Within optB88-vdW, ScTiIr2 (Cmmm) is found to have a DOS within ~0.2 eV of E_F of 0.668 states/eV per atom and a mean magnitude of the group velocity on the Fermi surface of 4.183 10⁵ m/s.
wurtzite InBi was studied in DFT (PBEsol), where its DOS within ~0.2 eV of E_F equals 0.059 states/eV per atom, its G_H equals 14.30 GPa, its Young's modulus (Voigt–Reuss–Hill average) equals 37.86 GPa, its total-energy difference E − E_P4/nmm equals 82.59 meV/atom, its Poisson's ratio ν_H in the Hill approximation equals 0.324 and its polycrystalline P-wave velocity equals 2.783 km/s.
CdB (R-3m) (at the lattice parameters of MgB) was studied in HSE06 hybrid DFT, where its DOS within ~0.2 eV of E_F equals 0.171 states/eV per atom and its mean magnitude of the group velocity on the Fermi surface equals 11.75 10⁵ m/s.
Within optB88-vdW, Ga2C (P63/mmc) (at the lattice parameters of Al2C) is found to have a DOS within ~0.2 eV of E_F of 0.113 states/eV per atom.